Calculated properties

AlAs$_4$GaIn$_4$Sb$_2$ [C2/m]; HSE06; D(E) averaged from about 0.4 eV below to about 0.4 eV above E$_F$ 0.362 states/eV per atom
Hf3Zr3In [P63/m], neutral B interstitial, 28-atom cell, from the pure elements; PBEsol; formation energy E$_f$ -0.83 eV
Ag$_4$Mg$_2$Sr [I4/mmm]; BLYP (remark: doubtful); D(E) averaged from about 0.2 eV below to about 0.2 eV above E$_F$ 0.337 states/eV per atom
S$_8$TaZr$_3$ [R$\bar{3}$m]; r2SCAN+D3(BJ); cell volume per atom 22.1 Å³ per atom
Au5Ag4Ge [P4/mmm], (101) surface, 8.6 Å film; PBEsol+D3(BJ); electron work function 4.62 eV
MgNi$_4$Sc$_5$ [P4/mmm], (110) facet, 6.7 Å thick film; PBEsol; electron work function 3.56 eV
Sr2AgCu3As4 [P-4m2], neutral As vacancy (site 2 of 3), 30-atom cell; r2SCAN; D(E) averaged from about 0.4 eV below to about 0.4 eV above E$_F$ 0.329 states/eV per atom
chalcopyrite AlAs$_2$Ga; mBEEF (remark: doubtful: it includes the strain energy of another functional's geometry); formation energy per atom -0.54 eV/atom
Rh$_2$Y$_2$Zn [C2/c], (100) facet, 4.8 Å thick film; PET-OMat-S (machine-learned potential); surface energy σ 1.12 J m-2
AlNZr$_3$, (110) film, approximately 10 Å thick, with Zn on the outermost Al sites; HISS; D(E) averaged from about 0.2 eV below to about 0.2 eV above E$_F$ 0.571 states/eV per atom
BiBrCa$_4$Te$_2$ [I4/mmm], (100) facet, 15.7 Å thick film; PET-OMAD-S (machine-learned potential); surface energy σ 0.32 J m-2
Ge$_2$Mg$_3$ [P4$_3$2$_1$2]; rMS-RPBEl; D(E) averaged from about 0.4 eV below to about 0.4 eV above E$_F$ 0.309 states/eV per atom
BaO$_6$RhTe [P312], (11$\bar{2}$0) facet, 5.2 Å thick film; HSE06; total magnetic moment per atom 0.11 μB/atom
Cu2CdSiS4 [Pmn21], Ta substituting for Cd, 1 in 4; HSE06; substitution energy 2.67 eV
CuTe2Se2 [C2/c]; HSE06; D(E) averaged from about 0.2 eV below to about 0.2 eV above E$_F$ 0.297 states/eV per atom
Co2AuSi4 [R-3m], Li substituting for Au, 1 in 4; r2SCAN; a-axis lattice constant 3.694 Å; lattice constant c 24.66 Å; average distance from the dopant site to its 8 nearest neighbors 2.719 Å; change in cell volume per atom 0.728 %
WTi3C4 [I4/mmm], V substituting for W, 1 in 4; PBEsol; D(E) averaged from about 0.4 eV below to about 0.4 eV above E$_F$ 0.303 states/eV per atom
AlCoGe [P4/nmm], substitutional tin on the germanium site (SnGe), 1 of 8 replaced; PBEsol; substitution energy 0.61 eV
BeSe$_2$Zn, (010) film, film thickness ~8 Å, {110}-oriented with respect to the parent cubic axes; PBEsol; E$_{vac}$ − E$_{VBM}$ 5.67 eV
BaO$_2$Zn [Pnma], (100) facet, 11.9 Å thick film; r2SCAN+SOC; electron affinity χ 1.41 eV
AlHf$_2$Si$_2$ [Immm], (100) facet, 3.8 Å thick film; PET-OMat-S (machine-learned potential) (remark: doubtful: the cells may differ in a second way, such as a distortion that only some of them made, so their differences needn't come from the stated change); surface energy σ 1.71 J m-2
A15 PdV$_3$ [Pm$\bar{3}$n]; HSE06; formation energy per atom -0.17 eV/atom
GaNiSc$_2$ [P4/mmm]; PBEsol; Debye temperature derived from elastic moduli 376.1 K
Pd$_2$Sn [Pnma], substitutional titanium on the tin site (TiSn), 1 of 8 replaced; PBEsol; D(E) averaged from about 0.4 eV below to about 0.4 eV above E$_F$ 0.417 states/eV per atom
YZr$_{11}$ [P6/mmm], neutral zirconium vacancy (VZr) (next to 2 Y and 10 Zr), 36-atom supercell, Zr-rich conditions; LDA (remark: doubtful: it includes the strain energy of another functional's geometry); formation energy E$_f$ 2.53 eV
Ag$_2$F$_8$PdSn [P$\bar{1}$]; vdW-DF2; computed band-gap energy 0.95 eV
InPt$_4$ [I4/m], (100) facet, 12.5 Å thick film; r2SCAN+SOC (remark: doubtful: it includes the strain energy of another functional's geometry); surface energy σ 1.68 J m-2
C$_3$SiTa$_3$Ti [Cm], (010) facet, 6.1 Å thick film; PBEsol; surface energy σ 2.79 J m-2
Ru2IrRhCo5Pt [Cm]; PBEsol; D(E) averaged from about 0.4 eV below to about 0.4 eV above E$_F$ 1.391 states/eV per atom; spin polarization around the Fermi energy -15.43 %; max. atomic spin moment m$_s$ 1.746 μB; energy of mixing ΔE$_{mix}$ (reference states: Ru$_2$Ir$_2$Co$_5$Pt and Ru$_2$Rh$_2$Co$_5$Pt, both in space group C2/m) -0.116 meV atom⁻¹
FeNi$_4$, (100) film, ~7 Å thick ({211} of the parent cubic lattice), outermost Ni replaced by Pd; PBEsol; total magnetic moment per atom 0.98 μB/atom
Pd6Cu2Ge [C2/m]; PBEsol; formation energy per atom -0.24 eV/atom
Ag$_2$In$_5$Sr [Immm]; PET-MAD-S 1.6 (machine-learned potential); shear modulus (VRH average) 14.75 GPa; E$_{Hill}$ 40.72 GPa; Voigt-Reuss-Hill Poisson ratio ν$_{VRH}$ 0.380; longitudinal acoustic velocity (polycrystalline average) 3.247 km/s; transverse sound velocity v$_t$ of the polycrystalline aggregate 1.428 km/s; Debye temperature derived from elastic moduli 163.8 K